DFT results

monoclinic ordered In0.5Al0.5P0.5Sb0.5 [No. 11]
functional: DFT-r2SCAN
K_0: 62 GPa

monoclinic ordered Ba1.5Sr0.5Ag2S3 [No. 8]
functional: DFT-PBEsol
K_0: 55 GPa

tetragonal ordered GaAs0.8Sb0.2 [No. 119]
functional: PET-MAD-S 1.6 (machine-learned potential)
K_0: 60 GPa

YPtGe3 [I4mm]
functional: PET-OMat-S (machine-learned potential)
K_0: 94 GPa